Simulation summary

RbKMn2Cl6 in Cmmm was studied in GGA-PBEsol (remark: doubtful), where its effective mass of electrons equals 1.22 mₑ.
Within r²SCAN, As2La3S in #71 is found to have a density of electronic states g(E) within roughly 0.2 eV on either side of the Fermi level of 0.302 states/eV per atom.
Within HISS, neutral carbon on the silicon site (site 5 of 12) in CSi6 in #160 (42-site supercell) is found to have a density of electronic states g(E) within roughly 0.4 eV on either side of the Fermi level of 0.012 states/eV per atom.
a Te3Ti2(100) slab in #12 (12.0 Å thin film) was studied in HSE, where its valence band maximum below the vacuum level equals 4.65 eV.
Within r2SCAN-L, a neutral germanium vacancy in GeILa in #164 (pure-element reservoirs, 24-atom supercell) (remark: doubtful: it includes the strain energy of another functional's geometry) is found to have a formation energy E_f of 0.26 eV.
Within HSE, a thin film exposing the (110) face of Au8Sb (~13 Å thick, outermost Au replaced by Pd) is found to have a work function of 4.69 eV.
Antimony incorporated on the tellurium sublattice in Cl2Mg2Te in #166 (1 in every 7 substituted) was studied in SevenNet-l3i5+D3(BJ) (machine-learned potential), where its substitutional energy equals 1.37 eV.
Within HSE12, an Ag2LaSn2(100) slab in #139 (6.8 Å thin film) (remark: doubtful) is found to have a density of electronic states g(E) within roughly 0.2 eV on either side of the Fermi level of 0.319 states/eV per atom.
Within PET-OMat-S (machine-learned potential), a neutral barium vacancy (3-fold site) in Ba2GaPSn in #2 (pure-element reservoirs, 30-atom supercell) is found to have a formation energy E_f of 3.53 eV.
Zirconium incorporated on the tellurium sublattice in β-O3Te (1 in every 8 substituted) was studied in r2SCAN-L (remark: doubtful: it includes the strain energy of another functional's geometry), where its substitutional energy equals -4.47 eV.
Within LDA, a neutral Se vacancy (site 2 of 4) in Ga3AlSe4 in P63mc (48-atom cell) is found to have a computed largest eigenvalue gap in the neighborhood of the Fermi level of 0.521 eV and a computed HOMO-LUMO gap of 0.521 eV.
A neutral gallium vacancy (5-fold site) in AlAu4Ga3Sr2 in #115 (30-site supercell) was studied in GGA-PBEsol, where its density of electronic states g(E) within roughly 0.4 eV on either side of the Fermi level equals 0.454 states/eV per atom.
an orthorhombic GdO3Ti(001) slab (8.0 Å thin film) was studied in r²SCAN (remark: doubtful: the cells may be in different spin or electronic states, so their differences needn't come from the stated change), where its work function equals 2.71 eV.
Silicon incorporated on the phosphorus sublattice in AuBa2P in #160 (1 in every 7 substituted) was studied in DD-RSH-CAM, where its computed largest eigenvalue gap in the neighborhood of the Fermi level equals 0.812 eV, its computed HOMO-LUMO gap equals 0.812 eV, its net spin magnetisation per cell equals 1 Bohr magnetons and its maximum atom-resolved spin moment equals 0.096 Bohr magnetons.
A sheet of SnSSe in P63mc (1 layer) was studied in LDA, where its harmonic mean of the directional hole effective masses equals 0.347 mₑ.
C5MoTa2Zr2 in #12 was studied in r²SCAN, where its a-axis lattice constant equals 5.552 angstrom, its length of lattice vector b equals 3.206 angstrom and its unit-cell edge length c equals 13.18 angstrom.
Within GGA-PBEsol, As4GeSiZn2 in #82 is found to have a harmonic mean of the directional hole effective masses of 0.110 mₑ, a polycrystalline shear modulus in the Voigt-Reuss-Hill approximation of 41.91 GPa, a modulus of elasticity (Hill average) of 105.2 GPa, a C11 of 110.5 GPa, a C12 of 51.73 GPa and a C13 of 52.91 GPa.
Within r²SCAN, the (100) surface of Ti2VSi2 in P4/mbm (6.4 Å film) (remark: doubtful) is found to have a work function of 4.06 eV.
Within PBEsol+DMFT, nickel incorporated on the chromium sublattice in Cr2W in #227 (1 in every 16 substituted) is found to have a largest long-lived d-shell local moment in the paramagnetic state of 0.263 Bohr magnetons and a maximum short-time (τ = 0) d-shell moment of 1.946 Bohr magnetons.
Within HSE12s, the (110) surface of zinc-blende InP in F-43m (14.5 Å film) is found to have a valence band maximum below the vacuum level of 5.62 eV. In the lab, it shows an ionisation energy of 5.69 eV (zincblende, (110) face, 300 K, photoemission).
a CdISbSe2(100) slab in #12 (13.5 Å thin film) was studied in rev-vdW-DF2, where its valence band maximum below the vacuum level equals 5.34 eV.
Within HSEsol, an AgAu4Ni(110) slab in #123 (8.1 Å thin film) is found to have a computed energy gap of 0.00 eV.
The (100) surface of CuGa2AsTe2 in I-4m2 (6.2 Å film) was studied in GGA-PBEsol (remark: doubtful), where its work function equals 4.60 eV.
Neutral aluminum on the indium site (site 1 of 3) in AlIn3N8Sc4 in #6 (32-site supercell) was studied in HSE, where its computed largest eigenvalue gap in the neighborhood of the Fermi level equals 2.255 eV and its computed HOMO-LUMO gap equals 2.255 eV.
a GePt4Y(001) slab in #51 (6.8 Å thin film) was studied in HISS, where its work function equals 3.59 eV.
an Ir5Ti6(010) slab in #65 (6.3 Å thin film) was studied in GGA-PBEsol, where its surface energy σ equals 2.16 J/m2.
Ag2Cl3Rb in #71 was studied in MACE-MPA-0+D3(BJ) (machine-learned potential), where its volume per atom equals 26.4 Å3/atom.
a CuPd2(110) slab in #139 (9.6 Å thin film) was studied in HISS, where its computed energy gap equals 0.00 eV.
A thin film exposing the (110) face of Ti3V (~11 Å thick, outermost Ti replaced by Hf) was studied in GGA-PBEsol, where its computed energy gap equals 0.00 eV.
Within N12, Li2FeCoO4 in Imm2 is found to have a net spin moment of 0.12 μB per atom.
Within LDA, CGe3Si4 in #8 is found to have a density of electronic states g(E) within roughly 0.4 eV on either side of the Fermi level of 0.118 states/eV per atom.
A thin film exposing the (110) face of Ge4MoW (with a thickness of about 9 Å) was studied in HSE12, where its work function equals 4.31 eV.